Calculated properties

crystal, space group, theory, result
Ba1 N1 O2 Ta1, P4/mmm, r²SCAN+SOC, valence spin splitting 0.00 meV; valence spin splitting coefficient α 0.00 eV Å; conduction split off energy 0.38 eV; conduction spin splitting 0.00 meV; conduction spin splitting coefficient α 0.00 eV Å
rubidium cerium bromide (Rb2CeBr8), C2/m, r²SCAN+SOC, valence spin splitting 0.00 meV; valence spin splitting coefficient α 0.00 eV Å; conduction spin splitting 0.00 meV; conduction spin splitting coefficient α 0.00 eV Å